Simulation summary

Within optB86b-vdW, the Rh-Al compound Rh7Al (space group Fm-3m, #225) is found to have an E_form of -0.26 eV per atom.
magnesium silver fluoride (MgAgF4) (space group P2_1/c, #14) was studied in DFT (LDA) (remark: doubtful: it includes the strain energy of another functional's geometry), where its E_form equals -2.50 eV per atom.
magnesium scandium gallium oxide (MgScGaO4) (space group Imma, #74) was studied in DFT (r2SCAN), where its E_form equals -2.97 eV per atom.
Within DFT (r2SCAN), the Ru-Co compound RuCo5 (space group P-62m, #189) (remark: doubtful) is found to have an E_form of 0.10 eV per atom.